We ran RPBE ΔSCF on r2SCAN+rVV10 geometries on a surface Ru atom (bonded to 9 Ru, and to Mo of the adsorbate; 0.1 Å below the adsorbate-free surface's top heavy atom) beside the adsorbed product of the step MoOCl4 → MoOCl3* + Cl* on clean (0001) surface of ruthenium (areal coverage of 0.99 per square nanometer) (remark: its lab check passed, but had no case like this; the product may have lower forms) and found that its core-level Ru 3d5/2 binding energy (from the Fermi level, calibrated to one measured line) is 279.65 eV and its core-level Ru 3d5/2 binding-energy shift (relative to the substrate's own line) is -0.34 eV.